- TaIrCoAl [No. 99]: PET-OMat-S (machine-learned potential) elastic stiffness c44 107.1 GPa, Poisson's ratio (Hill) 0.309, longitudinal sound velocity vl (polycrystalline) 4.989 km s⁻¹, shear sound speed (polycrystalline) 2.621 km s⁻¹, θD from elastic constants 362.4 K